- NaLiTi₄O₈ (space group #216): AM05 DOS within ~0.4 eV of EF 0.347 states/eV per atom
- CoNi3Si8 (space group Imma): LDA formation energy from the elements -0.5 eV/atom
- Mo4Se5Te3 (space group Pm): optB88-vdW (remark: doubtful: it includes the strain energy of another functional's geometry) formation energy from the elements -0.5 eV/atom
- Fe₂SbPSe₆, atomically thin sheet: PBEsol DOS within ~0.2 eV of EF 0.859 states/eV per atom, near-EF spin polarization -74.47 %, maximum atom-resolved spin moment 0.750 Bohr magnetons
- BaZn (space group #221): PBE elastic constant C44 16.47 GPa, ħω_p (directional average) 4.732 eV, ρ0λ averaged over transport directions 14.23 10⁻¹⁶ Ω m², VRH Poisson's ratio 0.195, vL (polycrystal) 2.919 km s⁻¹, transverse wave speed cT in a polycrystalline solid 1.797 km s⁻¹
- SrLa (space group #166): PBEsol cell volume per atom 41 Å^3/atom
- Ti₃W₂Al₁₁ (space group #99), -0.8% [110] uniaxial strain: PBE DOS within ~0.4 eV of EF 0.395 states/eV per atom
- Tb₆Y₄CoAl₃ (space group #194): PBE unit-cell parameter a 9.515 Å, lattice constant c 9.654 Å